Simulation summary

Q: What does PBE0 give for antifluorite Li2Se (Fm-3m)?
A: The theoretical band gap E_g is 4.52 eV.

Task: estimate the r2SCAN result for Ga4AlAsBi4 (Imm2).
Answer: formation enthalpy -0.06 eV per atom

Q: What does HSE06 give for ordered Cd0.5Mg0.5S (Cmc21)?
A: The crystal density is 3.714 g/cm³, the mean NN distance is 2.464 Å, the a is 3.786 Å, the cell parameter along the b axis is 15.33 Å and the c-axis length is 6.188 Å.

Q: What does r2SCAN give for ordered NbMo0.5W0.5Se5 (P-4m2)?
A: The formation enthalpy is -0.30 eV per atom.

Q: What does r2SCAN give for MgSn2P2 (R-3m)?
A: The crystal density is 4.809 g/cm³, the mean NN distance is 2.690 Å, the a is 3.935 Å, the c-axis length is 25.01 Å and the mean distance between the phosphorus site and the 6 closest atoms is 2.718 Å.

Task: estimate the r2SCAN result for RhCoRu2Ni2 (Cm) (at 4 GPa).
Answer: near-Fermi-level density of states (DOS, window half-width ≈ 0.4 eV) 1.154 states/eV per atom, spin polarisation in the vicinity of the Fermi level -9.56 % and largest local magnetic moment (spin contribution) 2.006 μB

Task: estimate the PET-OMAD-S (machine-learned potential) result for KSrCO3F (P-6m2) (-1% biaxial strain in the (0001) plane).
Answer: energy difference ΔE with respect to the unstrained lattice 1.201 meV per atom and avg. in-plane stress (+ = tension) -1.250 GPa

Task: estimate the r2SCAN+rVV10 result for Sn2Pb13Si (P3m1) (remark: doubtful: it includes the strain energy of another functional's geometry).
Answer: formation enthalpy 0.29 eV per atom